Calculated properties

compound, case, method, remark, result
the reaction Ir(CH2CHCH2)(CO)* → Ir(CH2CHCH2)* + CO* on Si-terminated IrSi(011) (axes b < a < c), -, r2SCAN+rVV10//rev-vdW-DF2, "the same calculation in rev-vdW-DF2 missed its lab check; the barrier may be too low, as DFT didn't follow the whole path", activation barrier from the adsorbed reactant 0.89 eV
Nb(CO)3(a) → Nb(CO)2(a) + CO(a) at the Si-terminated NbSi2(10-12) surface, -, optB88-vdW//rev-vdW-DF2, the same calculation in rev-vdW-DF2 missed its lab check, activation barrier from the adsorbed reactant 0.30 eV
the reaction CH2NH* → CHNH* + H* on Al/Sc-terminated Al3Sc(111), -, r2SCAN+rVV10//rev-vdW-DF2, the same calculation in rev-vdW-DF2 missed its lab check, activation barrier from the adsorbed reactant 0.71 eV; energy of the transition state relative to the gas-phase reactant -1.60 eV
the reaction CH3NH2* → CH3* + NH2* on Al/Ir-terminated IrAl(110), -, rev-vdW-DF2, this method missed its lab check, activation barrier from the adsorbed reactant 2.18 eV; energy of the transition state relative to the gas-phase reactant 1.04 eV
elementary step CNH(ads) → NH(ads) + C(ads) on tetragonal MoSi2(112) with Si termination, -, RPBE//rev-vdW-DF2, "the barrier may be too low, as DFT didn't follow the whole path", activation barrier from the adsorbed reactant 1.01 eV
reaction AlH2(EtCp)* → AlH(EtCp)* + H* on Al/Co-terminated CoAl(110), -, r2SCAN+rVV10//rev-vdW-DF2, the same calculation in rev-vdW-DF2 missed its lab check; the slab's lower magnetic state isn't used, activation barrier from the adsorbed reactant 0.06 eV; energy of the transition state relative to the gas-phase reactant -4.55 eV
the reaction IrCl(CO)3* → Ir(CO)3* + Cl* on Ir(111), -, rev-vdW-DF2, this method missed its lab check; it probably has a faster way to split, activation barrier from the adsorbed reactant 0.13 eV; energy of the transition state relative to the gas-phase reactant -3.20 eV
dissociation of Al(N(CH3)2)(C2H5)* into Al(C2H5)* and N(CH3)2* on Al-terminated Al3Ti(110), -, rev-vdW-DF2, this method missed its lab check, activation barrier from the adsorbed reactant 0.78 eV
Ti(NH2)Cl* dissociation to Ti(NH)Cl* + H* on the TiN(100) surface exposing both N and Ti, -, r2SCAN+rVV10//rev-vdW-DF2, "the same calculation in rev-vdW-DF2 missed its lab check; the barrier may be too low, as DFT didn't follow the whole path", activation barrier from the adsorbed reactant 0.85 eV
RuCl(CO)3(a) → Ru(CO)3(a) + Cl(a) on the Ru(0001) facet, -, optB88-vdW//rev-vdW-DF2, the same calculation in rev-vdW-DF2 missed its lab check, activation barrier from the adsorbed reactant 0.02 eV
the reaction HMe-amd* → Me-amd* + H* on Ni(111), "HMe-amd: N,N'-dimethylacetamidine, Me-amd: N,N'-dimethylacetamidinate", optB88-vdW//rev-vdW-DF2, the same calculation in rev-vdW-DF2 missed its lab check, activation barrier from the adsorbed reactant 0.58 eV; energy of the transition state relative to the gas-phase reactant -1.06 eV
reaction CHC* → CH* + C* on N-terminated ε-TaN(10-11), -, r2SCAN+rVV10//rev-vdW-DF2, the same calculation in rev-vdW-DF2 missed its lab check, activation barrier from the adsorbed reactant 2.49 eV
"cleavage of hydrogen from surface-bound CH3C(CH3)C(CH3)CH3, with CH3C(CH2)C(CH3)CH3 and H both staying adsorbed, on RuAl(100) terminated by aluminum", -, optB88-vdW//rev-vdW-DF2, the same calculation in rev-vdW-DF2 missed its lab check, activation barrier from the adsorbed reactant 0.98 eV; energy of the transition state relative to the gas-phase reactant 0.21 eV
the reaction C2H2* → 2 CH* on Rh(111) precovered with 15.9 Zn per nm², 1.01 nm² cell, optB88-vdW//rev-vdW-DF2, the same calculation in rev-vdW-DF2 missed its lab check on clean surfaces' barriers; the saddle has no imaginary mode on a rigid slab, activation barrier from the adsorbed reactant 2.31 eV; reverse activation barrier from the separately adsorbed products 0.32 eV; energy of the transition state relative to the gas-phase reactant 1.72 eV
reaction Mo(PhEt)2* → Mo(cyclo[C(CHCH3)CHCHCHCHCH])(PhEt)* + H* on Mo(110) precovered with 4.6 CN per nm², "1.75 nm² cell, PhEt: ethylbenzene", RPBE//rev-vdW-DF2, "the reactant is unbound in this method, so this means little", activation barrier from the adsorbed reactant 0.73 eV
the reaction CH3F* → CH3* + F* on W(110), -, optB88-vdW//rev-vdW-DF2, the same calculation in rev-vdW-DF2 missed its lab check, activation barrier from the adsorbed reactant 0.75 eV; energy of the transition state relative to the gas-phase reactant 0.37 eV